First-principles data

| Formula | Case | Method | Remark | Result |
|---|---|---|---|---|
| bare Pnma-NiSi(010) (b < a, c) | reaction Ru(tmm)(CO)3 → Ru(tmm)(CO)2* + CO* (with further changes of bonds; Ru(tmm)(CO)3 = tricarbonyl(trimethylenemethane)ruthenium), cell footprint 1.13 nm² | r²SCAN+rVV10 | the slab has a lower form | dTS(Ru–C) of the bond cleaved in the reaction 2.03 angstrom; lower bound on the imaginary frequency along the reaction coordinate at the transition state 107 cm-1; zero-point energy of the transition state less that of the separated reactants -0.05 eV |
| clean TiSi₂(001) with the C54 structure | reaction Ru(acac)2(CO)2 → Ru(acac)2(CO)* + CO* (with further changes of bonds; Ru(acac)2(CO)2 = bis(acetylacetonato)dicarbonylruthenium), cell footprint 1.57 nm² | r²SCAN+rVV10 | the slab has a lower form | dTS(Ru–C) of the bond cleaved in the reaction 2.89 angstrom; lower bound on the imaginary frequency along the reaction coordinate at the transition state 240 cm-1 |
| bare TiN(100) | reaction RuCp2 → Ru(C5H5)* + C5H5* (dissociative adsorption), 1.16 nm² cell | r²SCAN+rVV10 | the saddle covers only a later part of the step | length of the shortest of 5 scissile Ru–C bonds in the TS geometry 2.26 angstrom; TS bond length r(Ru–C), longest of 5 bonds broken in the reaction 3.87 angstrom; νi(TS), lower bound 100 cm-1 |